Calculated properties

With r²SCAN shifted to the HSE06 gap with spin–orbit coupling, we obtain for YSbI6 (C2) an index of refraction at 589 nm for light polarized perpendicular to the ab-plane of 2.60, a refractive index along the b axis at 589 nm of 2.72 and a n (E ∥ a, λ = 589 nm) of 2.73.
With r²SCAN, we obtain for Hf3Ir2Zn (P4/mmm) a CIE 1976 lightness of 78, a CIELAB a* of -1, a CIELAB b* of 10 and a chroma (C*ab) of 10.
With r²SCAN, we obtain for CuSbOS (P4/nmm) an EFG Vzz (S) of 1.34 ×10²¹ V/m², an EFG asymmetry parameter η at the S site of 0.00, a magnitude of the S quadrupole coupling constant of 2.26 MHz and a highest ν_NQR(S) of 1.13 MHz.
With HSE06, we obtain for RbTmP4O12 (P21/c) (remark: 4f levels left out) a calculated band gap Eg of 7.58 eV.
Calculations on Ba2Bi2CuZnF14 (C2/c) with r²SCAN shifted to the HSE06 gap yield a lowest photon energy with direct absorption coefficient α_dir ≥ 1 μm⁻¹ of 7.17 eV, a calculated absorption edge offset above Eg of 2.35 eV, a lowest photon energy with direct absorption coefficient α_dir ≥ 10 μm⁻¹ of 8.37 eV, an α_direct at λ = 589 nm of 0.00 per μm and a photovoltaic efficiency limit of a 0.5 μm film from direct optical transitions of 0.0 %.
Calculations on CaPtGe2 (Immm) with r²SCAN yield an unscreened Drude plasma energy of 3.70 eV, a lowest principal unscreened plasma frequency of 2.57 eV, a position of the lowest plasmon resonance of 15.74 eV, a solar absorptivity of the opaque material of 47 %, a visible light transmittance of a 10 nm film of 30 % and a spectral width of the indefinite-permittivity range of 0.00 eV.
Calculations on ordered TaGa0.5Al0.5 (Cmcm) with r²SCAN yield a DOS at EF with SOC of 0.39 per eV per atom.
Calculations on AuInTe (P3m1) with HSE06 yield a calculated Eg^SOC of 0.00 eV.
Calculations on MnNi3 (Pmmn) with r²SCAN yield a Mn 3d projected DOS at the Fermi level (states/eV per Mn atom) of 0.38 and a Ni 3d projected DOS at the Fermi level (states/eV per Ni atom) of 0.69.
Calculations on K3Gd(BO3)2 (Pnnm) with r²SCAN yield an EFG Vzz (Gd) of 1.46 ×10²¹ V/m², an EFG asymmetry parameter η at the Gd site of 0.73, a magnitude of the Gd quadrupole coupling constant of 44.9 MHz, a highest ν_NQR(Gd) of 24.3 MHz, an EFG Vzz (B) of 2.64 ×10²¹ V/m² and an EFG asymmetry parameter η at the B site of 0.00.
With r²SCAN+rVV10, we obtain for Tl2Ce2US6 (C2/m) a density-of-states mass of conduction electrons of 12 m_0, a conduction-band effective DOS at 300 K of 1.1e+21 per cm³, a separation between the lowest conduction band and the next one of the same spin of 0.21 eV, a hole DOS mass mdh of 23 m_0, a NV (300 K) of 2.8e+21 per cm³ and an energy separation to the next valence band of the same spin of 0.01 eV.
Calculations on AuInSb2 (P2/m) with r²SCAN+rVV10 yield a spectral width of the indefinite-permittivity range of 0.00 eV and a mean ε2 over 800–2500 nm (interband only, no Drude term) of 66.